compound	space group	theory	result
TaMoAuAl5	Pmm2	DFT-PBEsol	density of states within about 0.2 eV of the Fermi level 0.307 states/eV per atom; shear modulus (Hill average) 92.48 GPa; Young's modulus (Hill average) 230.7 GPa; Poisson's ratio (Hill average) 0.247; longitudinal speed of sound in a polycrystal 5.795 km/s; transverse speed of sound in a polycrystal 3.359 km/s
YAg4In	Cmmm	rMS-RPBEl	density of states within about 0.2 eV of the Fermi level 0.448 states/eV per atom